| Crystal | System | Method | Remark | Result |
|---|---|---|---|---|
| Nb_2 cluster adsorbed on Co(0001) | best structure from the search, no reaction with the substrate | r2SCAN+rVV10 | this method missed its lab check | island binding energy per atom with respect to well-separated adatoms (> 0 if bound) -0.12 eV; energy to remove one atom from the cluster as an isolated adatom -0.24 eV; energy per atom above the bulk-metal reference 1.37 eV; E$_b$/n relative to isolated gas-phase atoms (positive = bound) 5.39 eV |
| Nb_3 supported on hydroxylated α-Al$_2$O$_3$ (0001) with 15.3 bridging OH/nm² | best structure from the search, no reaction with the substrate | GGA-PBEsol | the same calculation in r2SCAN+rVV10 missed its lab check; may include a change of the surface itself; rests on an intact structure that is metastable against reacting with the surface | island binding energy per atom with respect to well-separated adatoms (> 0 if bound) 2.68 eV; energy to remove one atom from the cluster as an isolated adatom 3.77 eV; energy per atom above the bulk-metal reference 3.58 eV |